substitutional Co on Si sites at the MoSi2(110)/TiN(111) interface (tetragonal MoSi2, Ti-terminated TiN), one impurity atom per 0.71 nm², near-coincidence match of 4:9 surface cells, in-plane rotation 0.1°, misfit accommodated by straining TiN 0.9% and 0.6% by r²SCAN (remark: not checked against measurements; an idealized interface, with no sites tried inside the TiN; the conductor would break within itself first) => impurity segregation energy to the cleaved TiN face from substitutional solution in bulk MoSi2 (negative favours segregation) -0.21 eV
Al(CH3)3 adsorbed on (110)-oriented, Al/Rh-terminated RhAl after prior adsorption of 7.9 CH3 per nm², supercell area of 1.01 nm² by r2SCAN+rVV10//rev-vdW-DF2 (remark: the same calculation in rev-vdW-DF2 missed its lab check on clean surfaces; an adsorbed state may be short-lived) => adsorption energy (negative values indicate binding) -0.63 eV
hafnon (hafnium(IV) silicate), point defect Sn_Hf, spin magnetic moments of 1 and 0 μB in charge states +1 and 0, respectively by HSE (remark: from an extrapolated curve; such barriers missed their lab check, and real ones can be far lower) => ΔEb for hole capture, q = 0 (classical, from potential energy curves along the configuration coordinate) 0.29 eV, hole capture barrier from Marcus theory (initial charge state 0) 0.31 eV
polar orthorhombic HfO2 (space group Pca2_1) with 6.25% of the cations replaced by La and 6.25% by Ta, εxx = εyy = 0% referred to the polar phase's (001) plane, this phase's own lowest-energy orientation, one SQS realization, Hf28La2Ta2O64 by r2SCAN+rVV10 (remark: not checked against measurements) => ΔE vs. polar Pca21 film 0.0 meV per formula unit
In-Zn-O in the amorphous phase (In:Zn at. ratio 2:1), O atom (bonded to 3 In and 1 Zn; 3.54 Å from the defect) at interstitial H (charge +1; as a hydroxyl; nearest metals In at 2.6 Å, In at 2.7 Å, In at 2.7 Å, Zn at 2.8 Å and In at 2.9 Å) by LAK on r2SCAN geometries (remark: such values missed their lab check; a learned potential made the glass; includes a lasting rearrangement of the glass) => electric quadrupole coupling constant C_Q of the O-17 nucleus 1.21 MHz
antiparallel bilayer of boron phosphide in Ab Cb stacking, stacking sequence read from the bottom up, capital letters denote anions by rev-vdW-DF2 (remark: not checked against measurements) => energy relative to Ab Ba stacking -48.45 meV per unit cell, perpendicular distance between facing atomic planes of neighbouring layers 3.592 Å, ω_shear (rigid layers) 34.1 cm⁻¹, interlayer breathing frequency ωLB in the rigid-layer model 72.7 cm⁻¹
interstitial-type In defect near the boundary of non-crystalline Al2O3 on non-crystalline InGaZn4O7, 0.7 Å from interface 2 in a-InGaZn4O7, bonded to 5 O for q = +3 and to 5 O for q = +1 by r²SCAN (remark: one site in one model; includes a wider rearrangement of the stack; the defect moves or rebonds away from this site; not converged with the cell's size; the same calculation in HSE06 missed its lab check) => effective U for charge state +2 -4.56 eV
OsSi (osmium monosilicide) in Pm-3m, #221, free-standing (100) slab, 1.91 nm thick,, 13 atomic layers, Si-terminated on both sides, T = 300 K, transport along [010], projected onto atomic spheres by r²SCAN (remark: magnetic here, unlike the bulk, perhaps spuriously; functionals differ widely on its moments; another spin state competes) => layer-resolved ballistic conductance fraction (layer 1 from the top, Si plane) 10.1 %, layer-resolved ballistic conductance fraction (layer 2 from the top, Os plane) 15.6 %, layer-resolved ballistic conductance fraction (layer 3 from the top, Si plane) 2.8 %, layer-resolved ballistic conductance fraction (layer 4 from the top, Os plane) 10.0 %, layer-resolved ballistic conductance fraction (layer 5 from the top, Si plane) 2.8 %, layer-resolved ballistic conductance fraction (layer 6 from the top, Os plane) 7.6 %
amorphous Ga-Zn oxide (Ga:Zn = 1:2), Zn atom (bonded to 4 O; 4.00 Å from the defect) at an O vacancy (charge 0; the missing O was bonded to 1 Ga and 2 Zn; nearest metals Zn at 1.3 Å, Ga at 1.6 Å, Zn at 1.7 Å, Zn at 3.4 Å and Ga at 3.5 Å) by HSE06 on r2SCAN geometries (remark: such values missed their lab check; a learned potential made the glass) => C_Q(⁶⁷Zn) -23.7 MHz
the fourth transition state in the aqueous cleavage of the Si-Si bond of SiH3-SiH3 (a cluster model of silicon) by F⁻, 4 further explicit waters, etchant at 1 mol/L, associative path; at this point: H transfer by B3LYP-D4/C-PCM => Si–Si_LG distance (LG: leaving group) 4.304 Å, imaginary frequency (absolute value) 926 cm⁻¹
cyclo[CH2CH2CHCHCH] on the Al/Cu-terminated θ-CuAl2(101) surface by rev-vdW-DF2 => minimum adsorbate–surface C–Cu distance 2.37 Å, minimum adsorbate–surface C–Al distance 2.03 Å, length of the longest C-C bond within the adsorbed species 1.55 Å
4H-SiC(1-100) with an overlayer of SiO2, O atom (bonded to 1 C at 1.43 Å and 2 Si at 1.76 to 1.78 Å; 2.0 Å from the defect's centre; 0.7 Å into the amorphous SiO2 from the interface) at a Si dangling bond (backed by three C) with added H (charge +1; spin moment 1 μB; 0.5 Å into the amorphous SiO2 from the interface) in a stack by HSE (remark: one small model of the interface; the defect has rebonded away from its first site) => q_IAO(O) in the ground state -0.54 e
O-site vacancy in amorphous quaternary In–W–Zn–O, In:W:Zn = 3:1:2, averaged over 3 sites whose O site has 2 In and 1 Zn neighbours by HSE (remark: a learned potential made the glass; not checked against measurements) => Em,min for one vacancy hop, q = +2 0.74 eV
monoclinic HfO2 in P21/c, Lu on Hf's site next to Ta on Hf's site, charge +1, spin 1/2, about C1 symmetry, nucleus: O with 3 Hf at 2.06 to 2.16 Å, 2.65 Å from the atom with the most spin by r2SCAN on HSE06 geometries => ∫(ρ↑ − ρ↓) dV over the atom's Voronoi cell 0.090 electrons
Ni3Si (trinickel silicide) in Pm-3m, #221, point defect Os_Si, rich limits from the elemental reference phases or the onset of spontaneous vacancy formation, neglecting secondary compound phases by optB86b-vdW on r2SCAN geometries (remark: not checked against measurements) => solution energy of Os under Ni-rich conditions, relative to bulk Os 1.25 eV, solution energy of Os under Si-rich conditions, relative to bulk Os 3.06 eV
a-In–Ga–Zn–O with cation ratio In:Ga:Zn = 1:1:2, Ga atom (bonded to 4 O; 3.89 Å from the defect) (the higher in coupling of 2 such) at an O vacancy holding one H (charge +1; as H on metal; the missing O was bonded to 1 In and 2 Zn; nearest metals Zn at 1.9 Å, Zn at 1.9 Å, In at 2.8 Å, Ga at 3.2 Å and Ga at 3.4 Å) by r²SCAN (remark: such values missed their lab check; a learned potential made the glass) => ⁷¹Ga C_Q 28.4 MHz, quadrupole asymmetry parameter η 0.48